crystal  system  method  remark  result
H-passivated Si(001)-(2×1) with rebonded SB step edges  reaction AsH3(g) + H* → AsH2* + H2(g) (exchange with a surface group; the two bonds swap partners) at a surface Si atom that is rebonded to a step, cell cross-section 4.73 nm² parallel to the surface  ωB97M-V//r2SCAN+rVV10 with a CCSD(T) cluster correction  not checked against measurements  adsorption energy prior to reaction, negative for binding -0.31 eV; energy change on going from the separated reactants to the separated products -0.38 eV; energy change from separated reactants to products still adsorbed on the surface -0.44 eV; ΔE_des of the gaseous product 0.07 eV
CO/Ir(111) adsorption system  -  detailed balance with unit sticking on r2SCAN+rVV10//rev-vdW-DF2  the same calculation in rev-vdW-DF2 missed its lab check on binding energies  log10(kd/s⁻¹) for desorption at 200 °C -9.2; log10(kd/s⁻¹) for desorption at 300 °C -4.8; log10(kd/s⁻¹) for desorption at 400 °C -1.8